DFT results

| Compound | Case | Method | Remark | O 1s binding energy shift without final-state effects, relative to the O average in the defect-free film [eV] |
|---|---|---|---|---|
| amorphous InGaZnO4 (cooled at 3 K/ps) | O atom (neighbours Ga at 1.85 Å (which has 4 O), Ga at 1.88 Å (4 O), Ga at 1.89 Å (4 O)), defect-free, quenched sample 5 | DFT-r2SCAN | not checked against measurements; a learned potential made the glass | 0.33 |